Simulation summary

According to r2SCAN+rVV10, an AP-stacked heterobilayer of GaSe-structured InS over SnSe₂ with the AbC BaaB stacking sequence (stacking written from the bottom layer up, anion sites capitalized, lattice mismatch fully accommodated by strain) (remark: not checked against measurements) has an energy relative to AbC AccA stacking of 4.81 meV per unit cell, a vertical distance between the nearest atomic planes of adjacent layers of 3.102 Å, a Δφ (electrostatic potential in vacuum, above minus below) of -22.0 mV, a wavenumber of the rigid-layer shear mode of 14.1 cm⁻¹, a rigid-layer LBM frequency of 25.5 cm⁻¹ and an electron transfer from the bottom layer to the top layer of 0.54 ×10¹² cm⁻².